According to GGA-PBEsol, the (100) surface of Ca2CuFeO3Se (P4/nmm) (9.5 Å film) has a mean NN distance of 2.107 Å, a vertical distance between the film's topmost and bottommost nuclei of 8.303 Å and a minimum nearest-neighbour distance of 1.841 Å.
At the HSE06+D3 level, a sheet of Ag2TeI6 (P-31m) (4 layers) shows a mean NN distance of 2.960 Å, a height difference Δz between the highest and lowest atoms of 24.64 Å and an average interlayer distance d of 7.053 Å.
At the r²SCAN level, the (001) surface of CaMgIn intermetallic (Pnma) (thickness t = 17.5 Å) shows a mean NN distance of 3.054 Å, a vertical distance between the film's topmost and bottommost nuclei of 16.01 Å and a minimum nearest-neighbour distance of 2.893 Å.
According to HSE06, the (001) surface of CsRb4Br5 (Immm) (12.2 Å film) has a mean NN distance of 3.407 Å, a vertical distance between the film's topmost and bottommost nuclei of 9.821 Å and a minimum nearest-neighbour distance of 3.350 Å.
According to r²SCAN, the (100) surface of Cu3In intermetallic (I4/mmm) (thickness t = 5.7 Å) has a mean NN distance of 2.592 Å, a vertical distance between the film's topmost and bottommost nuclei of 4.302 Å and a minimum nearest-neighbour distance of 2.501 Å.
According to r²SCAN, the (110) surface of Hf2NbGa intermetallic (P4/mmm) (thickness t = 12.1 Å) has a mean NN distance of 2.874 Å, a vertical distance between the film's topmost and bottommost nuclei of 10.03 Å and a minimum nearest-neighbour distance of 2.833 Å.
At the r²SCAN level, the (11-20) surface of SrAuBi intermetallic (P-6m2) (thickness t = 7.2 Å) shows a mean NN distance of 2.948 Å, a vertical distance between the film's topmost and bottommost nuclei of 5.377 Å and a minimum nearest-neighbour distance of 2.732 Å.
According to r²SCAN, the (11-20) surface of KICl2 (P63/mmc) (thickness t = 10.0 Å) has a mean NN distance of 2.700 Å, a vertical distance between the film's topmost and bottommost nuclei of 7.598 Å and a minimum nearest-neighbour distance of 2.568 Å.
According to GGA-PBEsol, a film, in (110) orientation, of RhPt2Al3 intermetallic (thickness of about 8 Å, with substitution of the outermost Al by Ru) has a mean NN distance of 2.508 Å, a height difference Δz between the highest and lowest atoms of 6.855 Å and a distance from a substituted site to the nearest host atom in the film of 2.482 Å.
According to HSE06+D3, a nanosheet of Mg2BrI3 (Pm) (2 monolayers) has a mean NN distance of 2.806 Å, a height difference Δz between the highest and lowest atoms of 10.43 Å and an average interlayer distance d of 7.026 Å.
At the r²SCAN level, the (111) surface of calcium magnesium oxide (Ca6Mg2O) (Fm-3m) (thickness t = 17.5 Å) shows a mean NN distance of 2.706 Å, a vertical distance between the film's topmost and bottommost nuclei of 14.60 Å and a minimum nearest-neighbour distance of 2.434 Å.
At the GGA-PBEsol level, a film, in (100) orientation, of MgRuGa intermetallic (roughly 10 angstroms thick, using the ordered phase's crystallographic axes, outermost gallium atoms replaced by aluminum) shows a mean NN distance of 2.578 Å, a height difference Δz between the highest and lowest atoms of 8.796 Å and a distance from a substituted site to the nearest host atom in the film of 2.475 Å.
At the r²SCAN level, the (010) surface of Pb3S2Te (C2/c) (thickness t = 6.5 Å) shows a mean NN distance of 2.927 Å, a vertical distance between the film's topmost and bottommost nuclei of 4.710 Å and a minimum nearest-neighbour distance of 2.847 Å.
According to r²SCAN, the (110) surface of TiTa2Ru5Al2 intermetallic (P4/mmm) (thickness t = 8.7 Å) has a mean NN distance of 2.582 Å, a vertical distance between the film's topmost and bottommost nuclei of 6.696 Å and a minimum nearest-neighbour distance of 2.528 Å.
At the HSE06 level, the (001) surface of Na4InBr5 (I4/m) (12.2 Å film) shows a mean NN distance of 2.972 Å, a vertical distance between the film's topmost and bottommost nuclei of 9.963 Å and a minimum nearest-neighbour distance of 2.940 Å.
According to GGA-PBEsol, a film, in (101) orientation, of manganese cobalt gallium carbide (Mn2Co4Ga2C) (roughly 8 angstroms thick, using the ordered phase's crystallographic axes, outermost cobalt atoms replaced by iron) has a mean NN distance of 2.031 Å, a height difference Δz between the highest and lowest atoms of 6.723 Å and a distance from a substituted site to the nearest host atom in the film of 1.878 Å.